First-principles data

| Formula | Case | Functional | Remark | Core-level F 1s binding energy (from the vacuum level of the adsorbate-free surface, calibrated to one measured line) [eV] |
|---|---|---|---|---|
| clean monoclinic HfO2(-111) surface | F atom (bonded to Cl, and to Hf of the surface; F-Cl 1.93 Å, F-surface Hf 2.20 Å) of intact adsorbed ClF3, coverage 0.76 per nm² | PBEsol ΔSCF on r2SCAN+rVV10 geometries | its lab check passed, but had no case like this; at best metastable, as a reacted form is lower; less sure, as electrons probably drifted into a level that the hole pulls down | 689.99 |